crystal	symmetry	case	functional	remark	result
ordered MnSe0.5Te0.5	#123	-	PBEsol	not the ground state	net magnetic moment 2.28 μB/atom
Nb2WMo	Cmm2	-0.8% uniaxial strain along [100]	PBE	-	density of states within about 0.2 eV of the Fermi level 0.661 states/eV per atom; mean Fermi velocity 6.108 10⁵ m/s; energy relative to the unstrained cell 1.177 meV/atom; uniaxial stress, positive in tension -2.260 GPa
MoReSe4	P-6m2	-	LDA	-	net magnetic moment 0.03 μB/atom
Ca3Ag3P2As	#174	-	PET-OMat-S (machine-learned potential)	without LO-TO splitting	highest zone-center phonon frequency 241 cm-1
Sn5S9Se	-	sheet, +1% biaxial strain in its plane	PBEsol	doubtful	ionization energy 6.46 eV
RuNbO4	#65	on the lattice of VNbO4	PBE	-	net magnetic moment 0.15 μB/atom
PtNi2CuAl2	#99	-	PBE	-	formation energy -0.45 eV/atom
Sc2Sn2O7	#227	-	PBE	-	mean electron effective mass 0.41 m_e